PBEsol on r²SCAN+rVV10 geometries gives Sr5Ti4O13 (Ruddlesden–Popper) with 2 Al-for-Ti substitution(s) and 1 O vacancy per 2 f.u. (most stable ordering found, fully relaxed to zero stress, space group C2, a ≤ b in the undistorted Ruddlesden-Popper cell) (remark: not checked against measurements) an average BEC of Sr along a of 2.43 e, a mean Sr BEC along b of 2.43 e, an average c-axis Born charge of strontium of 2.69 e, an average BEC of Ti along a of 6.61 e, a mean Ti BEC along b of 6.61 e and an average c-axis Born charge of titanium of 6.09 e.

r²SCAN gives an Al vacancy near the SiO2/polar-Al0.25Ga0.75N interfaces (IF 1, metal-face (0001) Al0.25Ga0.75N against SiO2, depth 5.9 Å in Al0.25Ga0.75N, NN: 4 N) (remark: one site in one model; a metastable level in HSE06; the defect moves or rebonds away from this site; not converged with the cell's size; an unsure charge correction; the same calculation in HSE06 missed its lab check) a thermodynamic charge transition level ε(+3/+2) referenced to the Al0.25Ga0.75N valence band maximum of 0.55 eV.

r²SCAN gives an O atom (bonded to 2 In and 1 Ga; 3.18 Å from the defect) at interstitial H (charge -1; as a hydroxyl; nearest metals Ga at 2.6 Å, Ga at 2.7 Å, In at 2.7 Å, In at 2.8 Å and In at 3.2 Å) in a-In–Ga–Zn–O with cation ratio In:Ga:Zn = 3:1:1 (remark: such values missed their lab check; a learned potential made the glass; metals trap two of the electrons, and in HSE06 such forms are almost never as stable as charge +1) a C_Q(¹⁷O) of 5.40 MHz and an electric field gradient asymmetry parameter of 0.26.

HISS gives Br on O's site in β-Ga2O3 (space group C2/m) (on the O site with 3 Ga neighbours at a mean 1.91 Å, net spin 0 μB at charge +3 and 1 μB at charge +2) (remark: one charge is never the lowest (negative U); this method missed its lab check) a triple donor level (+3/+2) above Ev of 1.11 eV and a triple donor level (+3/+2) below Ec of 4.28 eV.

BEEF-vdW on rev-vdW-DF2 geometries predicts that an ordered monolayer of the thiol C6H6S (R-SH → RS* + ½ H2, R = phenyl) on pristine Rh(111) (coverage 3.22 molecules nm⁻², 1 per surface cell) (remark: this kind of calculation missed its lab check; such changes were mostly too negative) has a work function difference (coated minus uncoated) of -1.41 eV.

LC-ωPBE-D3(BJ)/SMD//B3LYP-D4 gives the aqueous cleavage of the Si-C bond of SiF3-C6H5 (a cluster model of a low-k film, as made or after a plasma) by HF (3 further explicit waters, etchant at 1 mol/L, associative path) (remark: this method missed its lab check) an effective activation Gibbs energy at 25 °C (maximum rise above the lowest preceding minimum, reactants included) of 113.7 kJ mol⁻¹ and a log10 of the pseudo-first-order Eyring rate constant per bond in s⁻¹ at 25 °C and 1 mol/L etchant of -7.1.

r²SCAN+rVV10 predicts that the reaction HF(g) → HF(surface, split or whole) on hydroxylated α-Al2O3(1-102), with 4.1 terminal OH and 4.1 bridging OH per nm², after adsorbing 1.6 HF per nm² (in-plane supercell area: 1.22 nm2) (remark: not checked against measurements; the starting surface has a lower form) has a mean differential reaction energy over the range from zero to this coverage of -2.61 eV and an average ΔE of reaction over the coverage range from 0.8 per nm² to the present coverage of -2.60 eV.

rev-vdW-DF2 predicts that the reaction Ir(cod)(Cp)* → Ir(cyclo[CCH2CH2CHCHCH2CH2CH])(Cp)* + H* on Ir(111) precovered with 5.6 CO per nm² (1.61 nm² cell, cod: 1,5-cyclooctadiene) has a d(C–H) at the transition state for the bond being cleaved of 1.69 angstrom, a ν_imag of the transition state (magnitude, slab frozen) of 836 1/cm, a transition-state net Bader charge of the adsorbate of 0.34 e and a ZPE difference between transition state and initial state of -0.20 eV.

HSE06 on r²SCAN geometries predicts that an H atom (neighbours Ga at 1.67 Å (which has 3 O), In at 1.93 Å (5 O); nearest O at 2.48 and 2.51 Å; H at 1.89 Å) at an O vacancy holding two H (charge 0; as two H on metals; the missing O was bonded to 1 In and 2 Ga; nearest metals Ga at 1.6 Å, Ga at 2.1 Å, In at 2.4 Å, Ga at 3.2 Å and Ga at 3.6 Å) in amorphous In-Ga-O with In:Ga = 1:5 (remark: such values missed their lab check, which had only other elements; a learned potential made the glass) has an electric quadrupole coupling constant C_Q of the ²H nucleus of 0.052 MHz and an electric field gradient asymmetry parameter of 0.85.

a mean-field microkinetic model on r²SCAN+rVV10//rev-vdW-DF2 (worse than guessing on published processes) predicts that three-step thermal ALD of Ru on Ru(10-15) with the pulse sequence Ru(acac)2(CO)2–O3–H2 (doses: 10 Pa for 2 s then 100 Pa for 10 s then 100 Pa for 10 s, with 5 s purges, acac: acetylacetonate) (remark: this model missed its lab check; every site acts as a step edge in the model; the model has no sink for the precursor's carbon, so any that stays limits growth) has an onset temperature of the ALD window in a scan from 50 to 400 °C of 175 °C.

LAK on r²SCAN geometries gives a Zn atom (bonded to 4 O; 3.73 Å from the defect) (the lower in coupling of 2 such) at an O vacancy (charge 0; the missing O was bonded to 1 In, 1 Ga and 2 Zn; nearest metals Zn at 1.6 Å, Zn at 1.7 Å, In at 2.2 Å, Ga at 2.4 Å and Zn at 2.8 Å) in a-In–Ga–Zn–O with cation ratio In:Ga:Zn = 1:3:6 (remark: such values missed their lab check; a learned potential made the glass) a C_Q(⁶⁷Zn) of 20.4 MHz.

r²SCAN+rVV10 predicts that the surface obtained by adsorbing 3.1 HBr per nm² on the bare (111) face of bixbyite-structured Y2O3 (in-plane supercell area: 1.94 nm2) (remark: a rebuilt layer, which a real surface needn't reach) has a back-bond scission count per cell of 2.